First-principles data

r²SCAN predicts that a F(i) (q = 0) center in Li2Se (dilithium selenide) (space group Immm) ((110)-oriented, in-plane biaxial strain of +0.5%, supercell size 24 atoms) has a calculated largest gap near EF of 2.581 eV and a calculated occupied-unoccupied gap of 0.277 eV. When Na2MoO4 (Fd-3m) is measured, the optical gap is 4.57 eV (absorption edge from [F(R)hv]^2 plot, UV-Vis diffuse reflectance). HSE06 predicts that spinel disodium molybdate has a calculated largest gap near EF of 5.982 eV and a calculated occupied-unoccupied gap of 5.982 eV.